Relaxed structures from a DFT study of an adatom of Ni on the Se face on free-standing monolayer MoSSe (Janus 2H)

They can include metastable forms and reference structures, such as a clean host or a free molecule. Learned potentials proposed many of the starting structures, and made any amorphous part.

A slab (Mo36NiS36Se36, charge +2, net moment 2 μB), relaxed in r2SCAN+rVV10:
109
Lattice="19.4219 0 0 -9.7109 16.8198 0 0 0 19" pbc="T T F"
Ni 0.026 0.014 7.291
Se 3.258 1.88 8.433
Se 16.153 1.895 8.436
Se -0.02 1.998 8.384
Se 9.718 13.041 8.436
Se -7.99 15.802 8.384
Se 7.994 15.828 8.362
Se 6.49 1.87 8.474
Se 9.71 1.87 8.49
Se 12.929 1.875 8.478
Se -1.64 4.709 8.467
Se 1.632 4.709 8.461
Se 4.865 4.684 8.474
Se 8.096 4.674 8.489
Se 11.324 4.675 8.492
Se 14.553 4.689 8.482
Se -3.241 7.487 8.494
Se -0.001 7.488 8.489
Se 3.24 7.486 8.487
Se 6.475 7.474 8.489
Se 9.712 7.469 8.492
Se 12.947 7.474 8.496
Se -4.847 10.269 8.494
Se -1.616 10.28 8.5
Se 1.618 10.281 8.496
Se 4.851 10.271 8.486
Se 8.089 10.258 8.477
Se 11.338 10.258 8.482
Se -6.452 13.044 8.467
Se -3.227 13.074 8.489
Se 0.002 13.08 8.496
Se 3.232 13.079 8.484
Se 6.461 13.051 8.46
Se -4.817 15.878 8.461
Se -1.607 15.882 8.488
Se 1.61 15.885 8.486
Se 4.822 15.889 8.46
Mo 0.003 0.001 10.065
Mo 3.247 0.009 10.118
Mo 16.182 0.028 10.12
Mo 1.631 2.807 10.118
Mo 17.776 2.808 10.13
Mo 8.115 13.999 10.119
Mo 11.321 13.99 10.13
Mo 6.479 0.003 10.169
Mo 9.712 0.002 10.184
Mo 12.944 0.006 10.169
Mo 4.855 2.803 10.15
Mo 8.092 2.804 10.179
Mo 11.325 2.806 10.182
Mo 14.559 2.808 10.158
Mo -0.001 5.603 10.163
Mo 3.242 5.609 10.169
Mo 6.475 5.605 10.179
Mo 9.708 5.605 10.187
Mo 12.943 5.606 10.186
Mo 16.176 5.612 10.177
Mo -1.619 8.409 10.19
Mo 1.621 8.409 10.185
Mo 4.858 8.409 10.184
Mo 8.094 8.404 10.182
Mo 11.327 8.405 10.186
Mo 14.564 8.408 10.192
Mo -3.238 11.213 10.19
Mo 0.002 11.214 10.192
Mo 3.243 11.215 10.183
Mo 6.478 11.206 10.169
Mo 9.712 11.204 10.158
Mo 12.949 11.202 10.177
Mo -4.858 14.016 10.163
Mo -1.617 14.018 10.186
Mo 1.623 14.021 10.183
Mo 4.866 14.022 10.157
S 0 1.841 11.605
S -8.116 15.898 11.605
S 8.122 15.902 11.598
S 3.225 1.862 11.653
S 6.463 1.871 11.687
S 9.708 1.871 11.702
S 12.952 1.871 11.691
S 16.187 1.865 11.665
S -1.62 4.655 11.677
S 1.62 4.651 11.671
S 4.852 4.661 11.687
S 8.088 4.669 11.702
S 11.327 4.67 11.706
S 14.565 4.665 11.695
S -3.238 7.471 11.707
S 0.003 7.462 11.698
S 3.24 7.468 11.7
S 6.475 7.471 11.702
S 9.708 7.473 11.706
S 12.944 7.473 11.708
S -4.859 10.28 11.707
S -1.618 10.279 11.709
S 1.626 10.279 11.705
S 4.864 10.282 11.699
S 8.097 10.281 11.691
S 11.323 10.28 11.695
S -6.489 13.088 11.677
S -3.247 13.09 11.698
S 0.005 13.088 11.705
S 3.257 13.093 11.691
S 6.499 13.095 11.667
S 9.709 13.085 11.665
S -4.873 15.896 11.671
S -1.623 15.891 11.7
S 1.626 15.891 11.699
S 4.88 15.9 11.667

A slab (Mo36NiS36Se36, charge +2), relaxed in r2SCAN+rVV10:
109
Lattice="19.4219 0 0 -9.7109 16.8198 0 0 0 19" pbc="T T F"
Ni 0.001 0.001 7.363
Se 0.001 1.991 8.334
Se -7.987 15.825 8.334
Se 7.988 15.825 8.334
Se 3.259 1.881 8.39
Se 6.49 1.872 8.416
Se 9.712 1.87 8.422
Se 12.934 1.872 8.416
Se 16.166 1.881 8.39
Se -1.633 4.71 8.406
Se 1.635 4.71 8.406
Se 4.866 4.684 8.416
Se 8.097 4.674 8.422
Se 11.327 4.674 8.422
Se 14.558 4.684 8.416
Se -3.239 7.487 8.421
Se 0.001 7.491 8.418
Se 3.242 7.487 8.421
Se 6.476 7.475 8.422
Se 9.712 7.472 8.422
Se 12.948 7.475 8.422
Se -4.846 10.27 8.421
Se -1.615 10.28 8.425
Se 1.617 10.28 8.425
Se 4.848 10.27 8.421
Se 8.088 10.265 8.416
Se 11.336 10.265 8.416
Se -6.448 13.05 8.406
Se 6.45 13.05 8.406
Se -3.223 13.075 8.418
Se 0.001 13.08 8.425
Se 3.225 13.075 8.418
Se 9.712 13.059 8.39
Se -4.814 15.88 8.406
Se -1.606 15.883 8.421
Se 1.608 15.883 8.421
Se 4.816 15.88 8.406
Mo 0.001 0.001 10.013
Mo 3.258 0.007 10.077
Mo 6.487 0.002 10.11
Mo 9.712 0.001 10.117
Mo 12.937 0.002 10.11
Mo 16.166 0.007 10.077
Mo 1.636 2.818 10.077
Mo 4.861 2.806 10.098
Mo 8.097 2.806 10.114
Mo 11.327 2.806 10.114
Mo 14.563 2.806 10.098
Mo 17.788 2.817 10.077
Mo -3.244 5.617 10.11
Mo 0.001 5.615 10.101
Mo 3.246 5.616 10.11
Mo 6.479 5.608 10.114
Mo 9.712 5.607 10.116
Mo 12.945 5.608 10.114
Mo -4.855 8.41 10.117
Mo -1.618 8.412 10.117
Mo 1.62 8.413 10.116
Mo 4.858 8.41 10.117
Mo 8.094 8.406 10.114
Mo 11.33 8.406 10.114
Mo -6.468 11.202 10.11
Mo -3.234 11.212 10.116
Mo 0.001 11.214 10.119
Mo 3.236 11.212 10.116
Mo 6.471 11.202 10.11
Mo 9.712 11.209 10.098
Mo -4.848 14.013 10.101
Mo -1.615 14.016 10.116
Mo 1.617 14.016 10.116
Mo 4.85 14.013 10.101
Mo 8.089 13.996 10.077
Mo 11.335 13.996 10.077
S 0.001 1.849 11.543
S -8.109 15.896 11.543
S 8.112 15.896 11.543
S 3.236 1.868 11.6
S 6.474 1.872 11.625
S 9.712 1.872 11.635
S 12.95 1.872 11.625
S 16.188 1.868 11.6
S -1.619 4.67 11.61
S 1.621 4.67 11.61
S 4.859 4.67 11.625
S 8.095 4.673 11.635
S 11.329 4.673 11.635
S 14.565 4.67 11.625
S -3.237 7.477 11.634
S 0.001 7.474 11.632
S 3.239 7.477 11.634
S 6.477 7.474 11.635
S 9.712 7.474 11.635
S 12.947 7.474 11.635
S -4.854 10.277 11.634
S -1.617 10.279 11.637
S 1.619 10.279 11.637
S 4.856 10.277 11.634
S 8.097 10.278 11.625
S 11.327 10.278 11.625
S -6.475 13.082 11.61
S -3.238 13.083 11.632
S 0.001 13.082 11.637
S 3.24 13.083 11.632
S 6.478 13.082 11.61
S 9.712 13.085 11.6
S -4.856 15.888 11.61
S -1.616 15.886 11.634
S 1.618 15.886 11.634
S 4.858 15.888 11.61

A slab (Mo36NiS36Se36, charge +2, net moment 2 μB), relaxed in r2SCAN+rVV10:
109
Lattice="19.4219 0 0 -9.7109 16.8198 0 0 0 19" pbc="T T F"
Ni 17.805 0.934 7.66
Se 0.246 2.01 7.821
Se 15.944 2.012 7.821
Se 8.095 15.603 7.819
Se 3.321 1.885 8.045
Se 12.867 1.886 8.046
Se 1.675 4.735 8.045
Se 14.512 4.735 8.046
Se -1.617 4.756 7.958
Se 6.448 13.003 8.045
Se 9.739 13.002 8.045
Se -8.018 15.843 7.958
Se 4.784 15.844 7.96
Se 6.498 1.876 8.104
Se 9.691 1.877 8.105
Se 4.885 4.688 8.109
Se 8.094 4.679 8.129
Se 11.303 4.688 8.109
Se -3.247 7.507 8.069
Se 0.013 7.507 8.07
Se 3.256 7.491 8.104
Se 6.481 7.472 8.129
Se 9.707 7.472 8.129
Se 12.932 7.491 8.104
Se 8.094 10.247 8.108
Se -4.854 10.279 8.098
Se -1.617 10.287 8.092
Se 1.619 10.279 8.098
Se 4.852 10.256 8.104
Se 11.335 10.255 8.104
Se -6.45 13.056 8.069
Se -3.228 13.078 8.092
Se -0.006 13.078 8.093
Se 3.217 13.057 8.07
Se -4.821 15.879 8.07
Se -1.617 15.885 8.098
Se 1.587 15.88 8.07
Mo -1.617 2.852 9.555
Mo -9.667 16.795 9.554
Mo 6.435 16.796 9.554
Mo 3.235 0.002 9.718
Mo 12.952 0.003 9.719
Mo 1.668 2.83 9.705
Mo 14.521 2.83 9.706
Mo -3.236 5.603 9.718
Mo 0.002 5.603 9.718
Mo -8.094 14.018 9.718
Mo 4.86 14.018 9.719
Mo 8.094 13.963 9.704
Mo 6.478 0.003 9.788
Mo 9.711 0.003 9.788
Mo 4.872 2.807 9.787
Mo 8.094 2.803 9.814
Mo 11.317 2.807 9.788
Mo 3.249 5.618 9.786
Mo 6.48 5.609 9.822
Mo 9.708 5.609 9.823
Mo 12.938 5.618 9.788
Mo -1.618 8.407 9.77
Mo 1.624 8.41 9.788
Mo 4.857 8.41 9.814
Mo 8.093 8.405 9.822
Mo 11.331 8.41 9.814
Mo 14.564 8.41 9.788
Mo -3.235 11.213 9.79
Mo 0.001 11.214 9.79
Mo 3.24 11.21 9.788
Mo 6.472 11.198 9.787
Mo 9.717 11.198 9.786
Mo 12.947 11.21 9.788
Mo -4.856 14.018 9.77
Mo -1.617 14.015 9.79
Mo 1.623 14.018 9.77
S -0.031 1.85 11.074
S 16.22 1.85 11.075
S 8.095 15.923 11.074
S -1.617 4.617 11.195
S -8.139 15.913 11.195
S 4.905 15.913 11.195
S 3.219 1.862 11.261
S 6.469 1.861 11.32
S 9.719 1.861 11.32
S 12.97 1.861 11.263
S 1.604 4.658 11.261
S 4.847 4.667 11.321
S 8.094 4.668 11.34
S 11.34 4.667 11.322
S 14.585 4.658 11.262
S -3.227 7.445 11.277
S -0.007 7.445 11.277
S 3.228 7.474 11.32
S 6.471 7.478 11.34
S 9.716 7.478 11.34
S 12.959 7.474 11.321
S -4.854 10.279 11.308
S -1.617 10.268 11.302
S 1.619 10.279 11.308
S 4.853 10.288 11.32
S 8.094 10.29 11.321
S 11.334 10.288 11.32
S -6.495 13.104 11.277
S -3.245 13.087 11.302
S 0.01 13.087 11.302
S 3.261 13.105 11.278
S 6.479 13.104 11.261
S 9.709 13.103 11.261
S -4.885 15.894 11.277
S -1.617 15.885 11.308
S 1.651 15.894 11.278

A slab (Mo36NiS36Se36), relaxed in r2SCAN+rVV10:
109
Lattice="19.4219 0 0 -9.7109 16.8198 0 0 0 19" pbc="T T F"
Ni 0.001 0.001 7.377
Se 0 1.992 8.298
Se -7.986 15.824 8.298
Se 7.987 15.825 8.295
Se 3.253 1.876 8.369
Se 6.486 1.869 8.397
Se 9.713 1.868 8.406
Se 12.939 1.869 8.399
Se 16.172 1.878 8.37
Se -1.631 4.699 8.391
Se 1.631 4.698 8.39
Se 4.862 4.68 8.398
Se 8.095 4.672 8.404
Se 11.328 4.673 8.405
Se 14.561 4.681 8.399
Se -3.239 7.482 8.406
Se 0 7.482 8.404
Se 3.238 7.482 8.406
Se 6.473 7.475 8.405
Se 9.711 7.472 8.404
Se 12.948 7.475 8.405
Se -4.851 10.274 8.405
Se -1.617 10.279 8.409
Se 1.617 10.279 8.409
Se 4.85 10.273 8.405
Se 8.087 10.269 8.397
Se 11.333 10.27 8.396
Se -6.457 13.058 8.389
Se -3.23 13.078 8.403
Se 0.001 13.08 8.409
Se 3.231 13.078 8.404
Se 6.457 13.058 8.389
Se 9.711 13.065 8.368
Se -4.826 15.883 8.389
Se -1.61 15.883 8.405
Se 1.613 15.883 8.406
Se 4.827 15.883 8.391
Mo 0 0 10.004
Mo 3.251 0.011 10.058
Mo 6.481 0 10.091
Mo 9.712 0 10.099
Mo 12.943 0.001 10.093
Mo 16.173 0.012 10.059
Mo 1.637 2.809 10.058
Mo 4.859 2.804 10.077
Mo 8.095 2.804 10.094
Mo 11.33 2.804 10.095
Mo 14.565 2.805 10.079
Mo 17.788 2.81 10.06
Mo -3.241 5.612 10.093
Mo 0.001 5.607 10.085
Mo 3.241 5.611 10.091
Mo 6.476 5.606 10.094
Mo 9.711 5.606 10.096
Mo 12.947 5.607 10.095
Mo -4.856 8.41 10.098
Mo -1.619 8.41 10.099
Mo 1.619 8.41 10.099
Mo 4.856 8.409 10.098
Mo 8.093 8.408 10.094
Mo 11.328 8.408 10.094
Mo -6.472 11.207 10.09
Mo -3.237 11.213 10.098
Mo 0 11.213 10.101
Mo 3.237 11.212 10.099
Mo 6.471 11.207 10.091
Mo 9.71 11.21 10.076
Mo -4.855 14.016 10.084
Mo -1.618 14.016 10.098
Mo 1.618 14.016 10.099
Mo 4.855 14.016 10.085
Mo 8.096 14 10.058
Mo 11.326 13.998 10.058
S 0.002 1.842 11.541
S -8.115 15.898 11.54
S 8.117 15.898 11.54
S 3.234 1.865 11.588
S 6.47 1.87 11.611
S 9.712 1.87 11.619
S 12.954 1.871 11.613
S 16.191 1.866 11.591
S -1.618 4.663 11.604
S 1.619 4.661 11.603
S 4.856 4.666 11.611
S 8.093 4.672 11.618
S 11.33 4.672 11.619
S 14.567 4.667 11.613
S -3.238 7.474 11.621
S 0 7.469 11.618
S 3.238 7.473 11.621
S 6.476 7.474 11.619
S 9.711 7.475 11.618
S 12.946 7.475 11.619
S -4.858 10.28 11.62
S -1.619 10.279 11.623
S 1.619 10.278 11.623
S 4.857 10.279 11.621
S 8.097 10.281 11.611
S 11.324 10.282 11.61
S -6.482 13.087 11.603
S -3.243 13.085 11.617
S 0 13.083 11.623
S 3.243 13.085 11.618
S 6.483 13.087 11.603
S 9.711 13.087 11.588
S -4.863 15.889 11.602
S -1.619 15.886 11.62
S 1.62 15.886 11.622
S 4.866 15.889 11.603

A slab (Mo36NiS36Se36, charge +1, net moment 1 μB), relaxed in r2SCAN+rVV10:
109
Lattice="19.4219 0 0 -9.7109 16.8198 0 0 0 19" pbc="T T F"
Ni 0.026 0.014 7.304
Se 3.257 1.88 8.424
Se 16.154 1.894 8.427
Se -0.02 2 8.379
Se 9.718 13.042 8.427
Se 6.462 13.051 8.45
Se -7.988 15.802 8.38
Se 7.992 15.827 8.354
Se 4.823 15.89 8.45
Se 6.489 1.87 8.461
Se 9.71 1.869 8.473
Se 12.929 1.875 8.464
Se -1.64 4.708 8.456
Se 1.632 4.707 8.45
Se 4.864 4.684 8.46
Se 8.095 4.673 8.472
Se 11.324 4.675 8.476
Se 14.553 4.689 8.468
Se -3.241 7.486 8.478
Se -0.001 7.487 8.473
Se 3.24 7.486 8.471
Se 6.475 7.474 8.473
Se 9.711 7.469 8.476
Se 12.947 7.475 8.479
Se -4.848 10.269 8.478
Se -1.616 10.28 8.481
Se 1.618 10.281 8.478
Se 4.851 10.271 8.471
Se 8.089 10.259 8.464
Se 11.337 10.258 8.468
Se -6.452 13.045 8.456
Se -3.227 13.075 8.473
Se 0.002 13.08 8.478
Se 3.233 13.079 8.468
Se -4.818 15.878 8.451
Se -1.608 15.882 8.472
Se 1.61 15.885 8.471
Mo 0.004 0.002 10.063
Mo 3.248 0.009 10.111
Mo 16.181 0.028 10.111
Mo 1.632 2.807 10.111
Mo 4.856 2.803 10.138
Mo 14.558 2.809 10.145
Mo 17.774 2.809 10.122
Mo 9.712 11.203 10.145
Mo 4.865 14.022 10.144
Mo 8.115 13.999 10.111
Mo 11.321 13.988 10.122
Mo 6.481 0.002 10.155
Mo 9.712 0.002 10.166
Mo 12.943 0.006 10.155
Mo 8.092 2.805 10.162
Mo 11.325 2.806 10.165
Mo -0.001 5.605 10.15
Mo 3.242 5.611 10.155
Mo 6.475 5.605 10.162
Mo 9.708 5.605 10.169
Mo 12.942 5.607 10.169
Mo 16.176 5.613 10.162
Mo -1.619 8.41 10.171
Mo 1.621 8.41 10.167
Mo 4.858 8.409 10.166
Mo 8.093 8.404 10.165
Mo 11.327 8.404 10.169
Mo 14.565 8.408 10.174
Mo -3.237 11.212 10.171
Mo 0.003 11.214 10.172
Mo 3.242 11.214 10.165
Mo 6.477 11.205 10.155
Mo 12.95 11.201 10.162
Mo -4.857 14.016 10.15
Mo -1.617 14.018 10.167
Mo 1.622 14.02 10.165
S -0.001 1.844 11.601
S 3.229 1.864 11.646
S -8.114 15.896 11.601
S 8.12 15.901 11.594
S 6.465 1.871 11.676
S 9.708 1.871 11.69
S 12.949 1.872 11.681
S 16.183 1.867 11.658
S -1.621 4.66 11.668
S 1.621 4.655 11.663
S 4.854 4.663 11.676
S 8.089 4.67 11.69
S 11.325 4.671 11.693
S 14.563 4.667 11.684
S -3.238 7.473 11.695
S 0.002 7.466 11.686
S 3.239 7.471 11.688
S 6.474 7.471 11.69
S 9.708 7.472 11.693
S 12.944 7.473 11.696
S -4.857 10.278 11.695
S -1.617 10.279 11.695
S 1.625 10.28 11.692
S 4.862 10.281 11.687
S 8.096 10.278 11.681
S 11.324 10.277 11.684
S -6.485 13.085 11.669
S -3.244 13.088 11.686
S 0.004 13.086 11.692
S 3.253 13.091 11.679
S 6.496 13.092 11.658
S 9.709 13.081 11.658
S -4.868 15.895 11.663
S -1.62 15.889 11.688
S 1.624 15.889 11.688
S 4.876 15.899 11.658

A slab (Mo36NiS36Se36, charge +1, net moment 1 μB), relaxed in HSE06:
109
Lattice="19.289 0 0 -9.6445 16.7047 0 0 0 19" pbc="T T F"
Ni 0.031 0.018 7.22
Se 3.236 1.868 8.534
Se 16.047 1.877 8.537
Se -0.012 1.959 8.512
Se 9.649 12.958 8.537
Se -7.954 15.715 8.512
Se 7.959 15.732 8.499
Se 6.445 1.858 8.563
Se 9.644 1.857 8.574
Se 12.843 1.861 8.566
Se 8.04 4.642 8.574
Se 11.248 4.643 8.576
Se -1.625 4.673 8.558
Se 1.62 4.673 8.554
Se 4.831 4.652 8.563
Se 14.455 4.654 8.569
Se -3.218 7.434 8.577
Se -0.001 7.435 8.573
Se 3.217 7.434 8.572
Se 6.43 7.424 8.574
Se 9.645 7.419 8.576
Se 12.859 7.424 8.578
Se -4.815 10.2 8.577
Se -1.605 10.21 8.58
Se 1.606 10.21 8.578
Se 4.817 10.202 8.572
Se 8.033 10.192 8.566
Se 11.259 10.191 8.569
Se -6.41 12.961 8.558
Se -3.206 12.987 8.574
Se 0.001 12.991 8.578
Se 3.209 12.989 8.57
Se 6.415 12.965 8.553
Se -4.787 15.771 8.554
Se -1.597 15.774 8.573
Se 1.599 15.775 8.572
Se 4.791 15.778 8.553
Mo 0.002 0.001 10.165
Mo 3.228 0.01 10.212
Mo 6.436 0.002 10.249
Mo 12.853 0.004 10.249
Mo 16.064 0.019 10.212
Mo 1.623 2.791 10.211
Mo 4.825 2.786 10.235
Mo 14.459 2.788 10.24
Mo 17.658 2.793 10.22
Mo -0.001 5.567 10.244
Mo 3.22 5.573 10.249
Mo 6.43 11.129 10.249
Mo 9.645 11.128 10.24
Mo -4.823 13.921 10.244
Mo 4.828 13.924 10.239
Mo 8.049 13.903 10.211
Mo 11.248 13.896 10.219
Mo 9.645 0.002 10.259
Mo 8.038 2.786 10.256
Mo 11.248 2.787 10.258
Mo 6.432 5.568 10.256
Mo 9.643 5.567 10.261
Mo 12.855 5.569 10.26
Mo 16.067 5.574 10.254
Mo 8.038 8.348 10.258
Mo 11.25 8.348 10.26
Mo -1.608 8.352 10.262
Mo 1.609 8.352 10.26
Mo 4.824 8.352 10.259
Mo 14.465 8.351 10.264
Mo -3.215 11.136 10.262
Mo 0.001 11.137 10.264
Mo 3.218 11.137 10.258
Mo 12.861 11.127 10.254
Mo -1.606 13.922 10.26
Mo 1.61 13.923 10.258
S -0.001 1.838 11.697
S 3.211 1.854 11.74
S 16.073 1.854 11.746
S 6.445 12.999 11.749
S 9.642 12.992 11.746
S -8.053 15.785 11.697
S 4.835 15.787 11.749
S 8.057 15.788 11.694
S 6.424 1.859 11.764
S 9.642 1.858 11.775
S 12.86 1.858 11.767
S -1.611 4.631 11.757
S 1.61 4.628 11.752
S 4.822 4.634 11.764
S 8.035 4.639 11.776
S 11.249 4.639 11.778
S 14.464 4.636 11.769
S -3.216 7.423 11.779
S 0.001 7.416 11.772
S 3.217 7.421 11.774
S 6.43 7.422 11.775
S 9.643 7.422 11.778
S 12.856 7.423 11.779
S -4.824 10.208 11.779
S -1.607 10.208 11.78
S 1.612 10.209 11.777
S 4.827 10.21 11.773
S 8.04 10.208 11.767
S 11.247 10.208 11.769
S -6.439 12.994 11.757
S -3.221 12.998 11.772
S 0.003 12.996 11.777
S 3.227 13 11.767
S -4.831 15.785 11.752
S -1.609 15.78 11.774
S 1.611 15.78 11.774

A slab (Mo36NiS36Se36), relaxed in HSE06:
109
Lattice="19.289 0 0 -9.6445 16.7047 0 0 0 19" pbc="T T F"
Ni 0.001 -0.001 7.361
Se 0 1.977 8.331
Se -7.931 15.716 8.33
Se 7.933 15.716 8.329
Se 3.232 1.866 8.396
Se 6.442 1.857 8.428
Se 9.646 1.856 8.438
Se 12.849 1.857 8.429
Se 16.059 1.866 8.398
Se 4.83 4.65 8.428
Se 8.04 4.641 8.437
Se 11.25 4.642 8.437
Se -1.62 4.668 8.418
Se 1.62 4.667 8.417
Se 14.461 4.65 8.429
Se -3.216 7.432 8.436
Se 0 7.434 8.434
Se 3.217 7.432 8.436
Se 6.43 7.424 8.438
Se 9.645 7.422 8.437
Se 12.859 7.425 8.438
Se -4.816 10.203 8.436
Se -1.605 10.209 8.44
Se 1.606 10.21 8.44
Se 4.816 10.203 8.436
Se 8.032 10.198 8.429
Se 11.256 10.199 8.429
Se -6.411 12.968 8.417
Se -3.206 12.988 8.434
Se 0.001 12.99 8.44
Se 3.207 12.988 8.434
Se 6.412 12.967 8.418
Se 9.645 12.974 8.397
Se -4.792 15.774 8.417
Se -1.599 15.774 8.436
Se 1.6 15.774 8.436
Se 4.793 15.774 8.417
Mo 0 -0.001 10.006
Mo 3.229 0.011 10.076
Mo 6.437 0.001 10.112
Mo 9.645 0 10.121
Mo 12.854 0 10.112
Mo 16.062 0.011 10.076
Mo 1.625 2.79 10.076
Mo 4.826 2.785 10.099
Mo 8.039 2.785 10.118
Mo 11.252 2.785 10.118
Mo 14.465 2.786 10.099
Mo 17.666 2.79 10.077
Mo -3.218 5.574 10.113
Mo 0.001 5.569 10.104
Mo 3.219 5.573 10.112
Mo 6.432 5.568 10.118
Mo 9.645 5.568 10.121
Mo 12.858 5.569 10.118
Mo -4.822 8.353 10.122
Mo -1.608 8.353 10.121
Mo 1.608 8.353 10.121
Mo 4.823 8.352 10.121
Mo 8.038 8.351 10.118
Mo 11.251 8.351 10.118
Mo -6.427 11.131 10.113
Mo -3.214 11.136 10.121
Mo 0 11.136 10.124
Mo 3.215 11.136 10.121
Mo 6.427 11.131 10.113
Mo 9.644 11.134 10.099
Mo -4.821 13.92 10.104
Mo -1.606 13.92 10.121
Mo 1.607 13.921 10.121
Mo 4.822 13.92 10.104
Mo 8.04 13.904 10.077
Mo 11.25 13.904 10.076
S 0.001 1.824 11.547
S -8.064 15.793 11.546
S 8.065 15.792 11.547
S 3.209 1.853 11.6
S 6.425 1.857 11.626
S 9.645 1.858 11.636
S 12.866 1.857 11.626
S 16.081 1.852 11.601
S -1.606 4.629 11.615
S 1.607 4.629 11.615
S 4.821 4.634 11.626
S 8.037 4.64 11.636
S 11.253 4.64 11.636
S 14.469 4.635 11.627
S -3.215 7.423 11.636
S 0 7.417 11.632
S 3.215 7.422 11.636
S 6.431 7.423 11.636
S 9.645 7.425 11.636
S 12.858 7.424 11.636
S -4.824 10.21 11.636
S -1.608 10.208 11.639
S 1.609 10.208 11.639
S 4.824 10.209 11.636
S 8.041 10.213 11.627
S 11.248 10.213 11.627
S -6.438 12.999 11.615
S -3.221 12.996 11.632
S 0.001 12.994 11.639
S 3.222 12.996 11.632
S 6.439 12.999 11.615
S 9.645 13.001 11.6
S -4.832 15.782 11.614
S -1.608 15.778 11.636
S 1.61 15.778 11.636
S 4.833 15.781 11.615

A slab (Mo36NiS36Se36, charge -1, net moment 1 μB), relaxed in r2SCAN+rVV10:
109
Lattice="19.4219 0 0 -9.7109 16.8198 0 0 0 19" pbc="T T F"
Ni 0.001 0 7.364
Se 0.001 1.98 8.305
Se -7.995 15.829 8.305
Se 7.996 15.829 8.305
Se 3.254 1.878 8.378
Se 6.486 1.869 8.415
Se 9.711 1.868 8.421
Se 12.937 1.869 8.415
Se 16.169 1.878 8.378
Se -1.629 4.696 8.406
Se 1.63 4.696 8.406
Se 4.862 4.681 8.415
Se 8.095 4.673 8.422
Se 11.327 4.673 8.422
Se 14.561 4.681 8.415
Se -3.237 7.483 8.422
Se 0 7.485 8.417
Se 3.238 7.483 8.422
Se 6.474 7.475 8.421
Se 9.711 7.472 8.422
Se 12.949 7.475 8.421
Se -4.848 10.274 8.422
Se -1.616 10.28 8.423
Se 1.617 10.28 8.424
Se 4.849 10.274 8.422
Se 8.088 10.268 8.415
Se 11.335 10.268 8.415
Se -6.458 13.06 8.406
Se -3.228 13.077 8.417
Se 0 13.079 8.423
Se 3.229 13.077 8.417
Se 6.459 13.06 8.406
Se 9.711 13.063 8.378
Se -4.829 15.883 8.406
Se -1.611 15.881 8.422
Se 1.612 15.881 8.422
Se 4.829 15.883 8.406
Mo 0 -0.001 10.027
Mo 3.251 0.019 10.073
Mo 6.482 -0.001 10.106
Mo 9.711 0.002 10.114
Mo 12.941 -0.001 10.106
Mo 16.172 0.018 10.073
Mo 1.643 2.805 10.073
Mo 4.854 2.802 10.092
Mo 8.097 2.803 10.11
Mo 11.326 2.803 10.11
Mo 14.569 2.802 10.092
Mo 17.78 2.805 10.073
Mo -3.24 5.613 10.106
Mo 0 5.612 10.097
Mo 3.24 5.613 10.106
Mo 6.477 5.609 10.11
Mo 9.711 5.606 10.114
Mo 12.946 5.609 10.11
Mo -1.615 8.411 10.112
Mo 1.616 8.411 10.112
Mo 4.858 8.408 10.114
Mo 8.092 8.406 10.11
Mo 11.331 8.406 10.11
Mo 14.565 8.408 10.114
Mo -6.469 11.207 10.105
Mo -3.234 11.214 10.112
Mo 0 11.213 10.116
Mo 3.235 11.214 10.112
Mo 6.47 11.207 10.106
Mo 9.711 11.215 10.091
Mo -4.85 14.013 10.097
Mo -1.618 14.013 10.112
Mo 1.619 14.013 10.112
Mo 4.851 14.013 10.097
Mo 8.103 13.995 10.073
Mo 11.32 13.994 10.072
S 0.001 1.847 11.552
S 3.232 1.865 11.603
S 6.469 1.87 11.623
S 9.711 1.87 11.634
S 12.954 1.87 11.623
S 16.191 1.865 11.603
S -1.617 4.662 11.613
S 1.618 4.662 11.613
S 4.854 4.666 11.623
S 8.091 4.671 11.633
S 11.332 4.671 11.633
S 14.568 4.666 11.623
S -3.235 7.475 11.633
S 0 7.47 11.631
S 3.236 7.475 11.633
S 6.476 7.474 11.634
S 9.711 7.477 11.633
S 12.947 7.474 11.634
S -4.855 10.28 11.633
S -1.619 10.278 11.636
S 1.62 10.278 11.636
S 4.856 10.28 11.633
S 8.097 10.282 11.623
S 11.326 10.282 11.623
S -6.482 13.087 11.613
S -3.241 13.084 11.631
S 0 13.083 11.636
S 3.241 13.084 11.631
S 6.483 13.087 11.613
S 9.711 13.088 11.603
S -8.11 15.895 11.552
S -4.864 15.889 11.613
S -1.619 15.884 11.633
S 1.62 15.884 11.633
S 4.865 15.889 11.613
S 8.111 15.895 11.552
